DFT results

| Formula | Symmetry | System | Method | Remark | Result |
|---|---|---|---|---|---|
| WCoGe$_{2}$Si$_{2}$ | P4/mmm, no. 123 | - | WC | - | D(E) averaged from about 0.4 eV below to about 0.4 eV above E$_{F}$ 0.365 states/eV per atom |
| ZrNi2Ge3 | I4/mmm | As substituting for Ge (5-fold site), 1 in 12 | HSE | - | D(E) averaged from about 0.4 eV below to about 0.4 eV above E$_{F}$ 0.260 states/eV per atom |
| HfTaV$_{2}$Ge$_{2}$ | Cmcm, no. 63 | - | DFT-LDA | - | D(E) averaged from about 0.4 eV below to about 0.4 eV above E$_{F}$ 0.491 states/eV per atom |
| Co5B2Si | Fmmm | Fe substituting for Co (3-fold site), 1 in 20 | HSE | doubtful: the cells may be in different spin or electronic states, so their differences needn't come from the stated change | D(E) averaged from about 0.4 eV below to about 0.4 eV above E$_{F}$ 0.139 states/eV per atom; spin polarization near the Fermi level 35.23 %; net spin magnetic moment per cell 29 Bohr magnetons; highest spin magnetic moment among all atomic sites 2.721 Bohr magnetons |
| Sc4Cu3Ag3 | Amm2 | - | GGA-PBEsol | - | D(E) averaged from about 0.4 eV below to about 0.4 eV above E$_{F}$ 0.670 states/eV per atom; arithmetic mean of the Voigt and Reuss shear moduli 34.15 GPa; E$_{VRH}$ 92.19 GPa; maximum zone-centre vibrational frequency of the computational cell 244.5 cm⁻¹; formation energy referenced to the I4/mmm phases of Sc$_{2}$Ag$_{3}$ and Sc$_{2}$Cu$_{3}$ 26.75 meV/atom; Hill-averaged Poisson ratio 0.350 |
| MnFeGe | P$\bar{6}$2m, no. 189 | - | r²SCAN | - | D(E) averaged from about 0.4 eV below to about 0.4 eV above E$_{F}$ 0.578 states/eV per atom; spin polarization near the Fermi level -59.72 %; highest spin magnetic moment among all atomic sites 3.294 Bohr magnetons |
| CaLaPdAg | Pm, no. 6 | - | optB88-vdW | - | D(E) averaged from about 0.4 eV below to about 0.4 eV above E$_{F}$ 0.705 states/eV per atom |
| Y$_{2}$SiS | I4$_{1}$/amd, no. 141 | V$_\text{Y}^{×}$, 32-atom cell | GGA-PBEsol | - | D(E) averaged from about 0.4 eV below to about 0.4 eV above E$_{F}$ 0.412 states/eV per atom |